Computed values

| formula | space group | case | method | result |
|---|---|---|---|---|
| ScAlGe (scandium aluminum germanide) | Cmcm, No. 63 | - | PBEsol | density of states within about 0.2 eV of the Fermi level 0.311 states/eV per atom; Drude plasma energy (mean over directions) 3.914 eV; resistivity times mean free path, ρλ (mean over directions) 19.78 10⁻¹⁶ Ω m² |
| ScZr2HgN (scandium zirconium mercury nitride) | P4/mmm, No. 123 | - | r²SCAN+D3(BJ)+SOC | density of states within about 0.2 eV of the Fermi level 0.552 states/eV per atom |
| YZn2Ge (yttrium zinc germanide) | P4/mmm, No. 123 | +0.8% (001) biaxial strain | r²SCAN+rVV10 | density of states within about 0.2 eV of the Fermi level 0.267 states/eV per atom; mean Fermi velocity 9.684 10⁵ m/s |
| intermetallic Al3Ni2 | Immm, No. 71 | +2% (100) biaxial strain | r²SCAN+rVV10 | density of states within about 0.2 eV of the Fermi level 0.417 states/eV per atom; energy relative to the unstrained cell 8.230 meV/atom; mean in-plane stress, positive in tension 4.976 GPa |